DFT results

TaV5C4, (100) film, about 12 Å thick (on the ordered crystal's own axes), with Nb for the outermost V / hybrid DFT (HSE06) / calculated band gap: 0.00 eV